DFT results

A Zn atom (with a share of the trapped electrons; neighbours O at 1.98 and 2.19 Å; H at 1.70 Å; nearest metal Ga at 2.51 Å; 1.42 Å from the defect) at an O vacancy with one H 2.1 Å away (charge -1; as H on metal; the missing O was bonded to 1 Ga and 2 Zn; the metals nearest to the vacant site are Zn at 1.4 Å, Ga at 1.6 Å, Zn at 2.8 Å, Zn at 3.4 Å and Zn at 3.6 Å) in amorphous InGaZnO4 was studied in HSE06 ΔSCF on r2SCAN geometries (remark: not checked against measurements; a learned potential made the glass; metals trap two of the electrons, and in HSE06 such forms are almost never as stable as charge +1; without the cell's charged background, about 0.2 eV higher per unit of positive charge), where its core-level Zn 2p binding-energy shift (relative to its element's mean in the defect-free film) equals -0.13 eV.